[r²SCAN] monoclinic zirconium oxide (P21/c), calcium-magnesium pair (Ca_Zr–Mg_Zr) (remark: the host may rearrange around Ca_Zr–Mg_Zr(0); the host may rearrange around Ca_Zr(0)): pairing energy (energy cost of separating the pair) for Ca_Zr[0] + Mg_Zr[0] → (Ca_Zr–Mg_Zr)[0] = 0.82 eV
[r²SCAN] beta-Ga2O3 (C2/m), Al on Ga's site next to Al on Ga's site: pairing energy (energy cost of separating the pair) for Al_Ga[0] + Al_Ga[0] → (Al_Ga–Al_Ga)[0] = 0.00 eV
[HSE] 2H-tungsten disulphide (P63/mmc), hydrogen-hydrogen pair (H_i–H_i): pairing energy (energy cost of separating the pair) for Fermi level at the valence band maximum = 0.77 eV, pairing energy (energy cost of separating the pair) for Fermi level in the middle of the gap = 2.27 eV, pairing energy (energy cost of separating the pair) for Fermi level at the conduction band minimum = 2.15 eV, pairing energy (energy cost of separating the pair) for neutral pair from neutral constituents = 2.81 eV
[HSE] bixbyite In2O3 (Ia-3), Mo on In's site next to Zn on In's site: pairing energy (energy cost of separating the pair) for Fermi level in the middle of the gap = 1.39 eV, pairing energy (energy cost of separating the pair) for Fermi level at the conduction band minimum = 0.74 eV, pairing energy (energy cost of separating the pair) for neutral pair from neutral constituents = 2.53 eV